DFT results

compound	space group	case	method	remark	result
reconstructed clean β-Ga2O3(010) surface after adsorption of 7.3 HCl molecules per nm²	-	surface unit cell of 1.37 nm²	rev-vdW-DF2//r²SCAN+rVV10	a rebuilt layer, which a real surface needn't reach	shift of the vacuum level from the unmodified surface (against the potential deep in the slab) 0.10 eV
Ni at the Σ11 (113)[1-10] symmetric tilt grain boundary in fcc Rh	-	substituting for Rh, 8.35 solute atoms per nm²	PBEsol + Landauer transport	the same calculation in r2SCAN missed its lab check on pure metals' clean boundaries; what a magnetic solute adds depends strongly on the functional; the functionals differ on the solute's moment; may not be converged; its magnetic state is unsure	specific resistance of one spin channel alone (spin up) 0.558 fΩ m²; specific resistance of one spin channel alone (spin down) 0.558 fΩ m²
aqueous [VO2(C4H6O6)(H2O)3]⁺	-	distorted octahedral, singlet, ligand bound by 1 carboxyl O, protonated at alcohol O ×2 and carboxyl O ×2; ligand, in any protonation state: L-tartrate	ωB97M-V/SMD//B3LYP-D4 with no outer waters	-	intrinsic atomic orbital charge on V 1.39 e; intrinsic atomic orbital charge on the L-tartrate ligand 0.19 e; mean intrinsic atomic orbital charge per oxo ligand -0.54 e; mean intrinsic atomic orbital charge per water ligand 0.17 e; intrinsic atomic orbital charge on the most positive H 0.450 e
gas-phase reaction TeCl(NHMe) → TeCl + NHMe	-	-	PBE0-D3(BJ)	not checked against measurements; spin-orbit coupling is treated only roughly	bond dissociation enthalpy at 298 K 210.1 kJ/mol; reaction entropy at 298 K and 1 bar 153 J/(mol K)
H_i defect in amorphous In-Ga-Zn oxide, cation ratio In:Ga:Zn = 1:4:1	-	number of atoms: 174, sample index: 6	HSE06	a learned potential made the glass; not checked against measurements; the RPA puts such levels lower in energy	transition level below conduction band (+1/-1, between each charge's most stable site, counting only the hydride at -1) -0.37 eV; transition level below conduction band (+1/-1, between each charge's most stable site) -0.09 eV
free-standing Hf0.5Zr0.5O2 slab (parent phase: monoclinic P21/c, orientation: (111), cation layers: 8)	-	interleaved Hf and Zr planes, top and bottom surfaces each with 4 H2O adsorbed per 49 Å² cell	r²SCAN+rVV10	this method missed its lab check	surface energy (mean of both faces, relative to the crystal and free H2O at 0 K) -0.16 J/m2; energy change from the bare film (per H2O taken up, negative if favorable) -1.380 eV
silicon (100) surface, 2×1 dimer reconstruction, with one hydrogen atom on each dimer atom	-	reaction Si-H* + HfCpCl3 → Si-HfCl3* + CpH (HfCpCl3 = trichloro(cyclopentadienyl)hafnium), 1.18 nm² surface unit cell	optB88-vdW//r²SCAN+rVV10	not checked against measurements	reaction energy (from the separated reactants to the adsorbed products) 0.80 eV; reaction energy (from the separated reactants to the separated products) 1.26 eV; desorption energy of the gaseous product 0.47 eV
L12 Al3Li	-	geometry optimized at the r²SCAN level	PBEsol + Boltzmann transport with a constant mean free path	not checked against measurements	transverse orbital magnetoresistance Δρ/ρ (averaged over three axes, with field times mean free path at 100 T nm) 0.68 %; transverse orbital magnetoresistance Δρ/ρ (averaged over three axes, with field times mean free path at 1000 T nm) 26 %; longitudinal orbital magnetoresistance Δρ/ρ (averaged over three axes, with field times mean free path at 100 T nm) 0.22 %; longitudinal orbital magnetoresistance Δρ/ρ (averaged over three axes, with field times mean free path at 1000 T nm) 7.0 %
CuAu I	-	geometry optimized at the r²SCAN level	PBEsol + Boltzmann transport with a constant relaxation time	the same calculation in r2SCAN missed its lab check on Hall coefficients for a constant mean free path; the lattice has imaginary phonons at 295 K in one or more functionals	ordinary weak-field Hall coefficient at 295 K (negative if electron-like) (field along a) -0.540 ×10⁻¹⁰ m³/C; ordinary weak-field Hall coefficient at 295 K (negative if electron-like) (field along c) -0.269 ×10⁻¹⁰ m³/C; ordinary weak-field Hall coefficient at 295 K (negative if electron-like) (averaged over directions) -0.450 ×10⁻¹⁰ m³/C
amorphous Ga-Zn oxide (Ga:Zn = 1:1)	-	O atom (bonded to 2 Ga and 1 Zn at 1.84 to 1.89 Å), defect-free, quenched sample 1	r²SCAN with semicore states	such values missed their lab check; a learned potential made the glass	quadrupole coupling C_Q of ¹⁷O 5.88 MHz
wurtzite gallium nitride	P63mc, No. 186	sodium atom occupying a gallium lattice site (NaGa), total magnetic moment 2 μB for q = 0 and 1 μB for q = -1	r²SCAN	such values missed their lab check	relaxation energy (charge 0, from the geometry of charge -1) 0.25 eV; Huang Rhys factor (charge 0, from the geometry of charge -1) 5.0; effective phonon energy (charge 0, along the 0/-1 configuration coordinate) 30 meV; relaxation energy (charge -1, from the geometry of charge 0) 0.25 eV; Huang Rhys factor (charge -1, from the geometry of charge 0) 4.9; effective phonon energy (charge -1, along the 0/-1 configuration coordinate) 34 meV
RhAl	Pm-3m	free-standing 1.52 nm diameter [110] nanowire, 58 atoms per repeat, as Al29Rh29, 300 K, current along the wire	PBEsol on rescaled r²SCAN geometries	not checked against measurements; its moments gain little, and may vanish with more k-points; the k-mesh may miscount a channel	ballistic conductance 8.05 G₀; ballistic conductance per cross-sectional area 0.344 ×10¹⁵ S/m²; ratio to the bulk's ballistic conductance per area 0.814; ratio to the bulk's conductivity (at the same constant relaxation time) 0.383; share of the ballistic conductance in the majority spin channel 52 %
the aqueous cleavage of the Si-N bond of SiH-NH at a corner of the cage Si4(NH)6, whose other corners bear H (a cluster model of silicon nitride) by HF	-	3 further explicit waters, etchant at 1 mol/L, associative path	ωB97M-V/SMD//B3LYP-D4	this method missed its lab check; ωB97M-V's Si-N barriers are far below those from measured etch rates	Gibbs energy barrier at 25 °C (largest rise from the reactants or any minimum reached first) 18.4 kJ/mol; log10 of the Eyring rate per bond in s⁻¹ (25 °C, 1 mol/L of etchant) 9.6; log10 of the second-order Eyring rate constant per bond in L mol⁻¹ s⁻¹ (25 °C, dilute limit) 9.6
the gas-phase reaction HfCpCl3 + cyclo[OSiH2OSiH2] → Hf(OSiH2OSiH2(cyclo[CHCHCHCHCH]))Cl3	-	second reactant: a molecular model of a siloxane ring of two Si; surface modeled: silica	PW6B95-D3(BJ)//ωB97X-D3(BJ)	not checked against measurements	reaction enthalpy at 298 K -39.2 kJ/mol
bare Cu(111)	-	reaction MoCl5 → MoCl4* + Cl* at a full inhibitor layer of acetic acid (bound by AcOH → C2H3O2* + ½ H2; 6.7 per nm²), 1.48 nm² cell, gas at 10 Pa	transition-state theory on rev-vdW-DF2//r²SCAN+rVV10	not checked against measurements; the inhibitors move aside, over an unknown barrier; with estimated vibrations	log10 of the reverse rate constant in s⁻¹ (400 °C) 4.0
B on Si's site near the interface of HfO2/SiO2 on Si0.75Ge0.25(001) strained to Si	-	3.1 Å into the Si0.75Ge0.25 from interface 1, the upper (001) face of Si0.75Ge0.25 against SiO2	HSE06	one site in one model; shallow levels aren't counted	stable charge across the gap of Si0.75Ge0.25 -1 e